First-principles data

tetragonal AgCu in P4/mmm, tetragonal was studied in LDA, where its density of states within about 0.2 eV of the Fermi level equals 0.278 states/eV per atom and its mean Fermi velocity equals 10.18 10⁵ m/s.
Within PBE+U, tetragonal Sr2TiMnO6 in P4/mmm, tetragonal (external pressure of 8 GPa) (remark: not the ground state; doubtful) is found to have a density of states within about 0.2 eV of the Fermi level of 0.058 states/eV per atom and a spin polarisation near the Fermi level of -13.33 %.
Within PBE, trigonal PdBi2 in P31m, trigonal is found to have a density of states within about 0.2 eV of the Fermi level of 0.431 states/eV per atom.
trigonal ordered GaP0.5Sb0.5 in P3m1, trigonal ((0001) in-plane biaxial strain of +1%) was studied in BLYP, where its density of states within about 0.2 eV of the Fermi level equals 0.073 states/eV per atom, its energy relative to the unstrained cell equals 1.885 meV/atom and its mean in-plane stress, positive in tension equals 1.075 GPa.
Within r2SCAN, Pd2SnGe in Pmn21 (-3% uniaxial strain along [100]) is found to have a density of states within about 0.2 eV of the Fermi level of 0.233 states/eV per atom and a uniaxial stress, positive in tension of -1.533 GPa.
Within PBEsol, Ti2WAl5 in Pmm2 (+1% biaxial strain in the (001) plane) is found to have a density of states within about 0.2 eV of the Fermi level of 0.571 states/eV per atom, an energy relative to the unstrained cell of 1.518 meV/atom and a mean in-plane stress, positive in tension of 1.667 GPa.
δ-TiH2 in Fm-3m, cubic ((110) in-plane biaxial strain of -2.25%) was studied in PBEsol, where its density of states within about 0.2 eV of the Fermi level equals 0.448 states/eV per atom and its mean in-plane stress, positive in tension equals -2.813 GPa.
rhombohedral Hf3N2 in R3m, rhombohedral ((0001) in-plane biaxial strain of -0.75%) was studied in PBEsol, where its density of states within about 0.2 eV of the Fermi level equals 0.564 states/eV per atom, its energy relative to the unstrained cell equals 1.812 meV/atom and its mean in-plane stress, positive in tension equals -3.115 GPa.
orthorhombic Co2PtSi6 in Immm, orthorhombic was studied in PBEsol, where its density of states within about 0.2 eV of the Fermi level equals 0.278 states/eV per atom.
rhombohedral Co3Pd2Ni2 in R3m, rhombohedral ((0001) in-plane biaxial strain of +1.6%, no out-of-plane cell relaxation) was studied in PBE, where its density of states within about 0.2 eV of the Fermi level equals 1.368 states/eV per atom, its spin polarisation near the Fermi level equals -73.90 %, its largest spin moment on one atom equals 1.883 μB, its energy relative to the unstrained cell equals 8.787 meV/atom and its mean in-plane stress, positive in tension equals 6.663 GPa.
monoclinic ZrZn3 in C2/m, monoclinic (using the ZrAl3 cell parameters) was studied in PBE, where its density of states within about 0.2 eV of the Fermi level equals 0.740 states/eV per atom.
A two-dimensional (2D) nanosheet of ZnIn2O4 was studied in PBEsol, where its density of states within about 0.2 eV of the Fermi level equals 0.173 states/eV per atom.